Computed values

tetragonal Ta$_{2}$W$_{2}$Mo (space group I4mm), +1% biaxial strain parallel to (001) / PET-OMat-S (machine-learned potential) / mean atomic volume 17.0 Å^3/atom